TiVO3 (space group R-3)
functional: r2SCAN+U with independent particles and r2SCAN+U's gap, where absorption reaches 1 per μm
remark: by direct transitions alone, 0.20 eV above the indirect gap
optical absorption edge taken at α = 1 μm⁻¹: 1.24 eV

Cu12Si5O16 (space group I23)
functional: r2SCAN with independent particles and HSE06's gap, where absorption reaches 1 per μm
remark: by direct transitions alone, 0.96 eV above the indirect gap
optical absorption edge taken at α = 1 μm⁻¹: 4.11 eV

ZnAl3ZrN5 (space group R3m), gap: HSE06, wavelength: 589, thickness: 500
functional: r2SCAN with independent particles and HSE06's gap, where absorption reaches 1 per μm
remark: by direct transitions alone, 0.74 eV above the indirect gap
optical absorption edge taken at α = 1 μm⁻¹: 3.86 eV

Tl4CdNb2O8 (space group P-4)
functional: r2SCAN with independent particles and HSE06's gap, where absorption reaches 1 per μm
remark: by direct transitions alone, 0.23 eV above the indirect gap
optical absorption edge taken at α = 1 μm⁻¹: 2.95 eV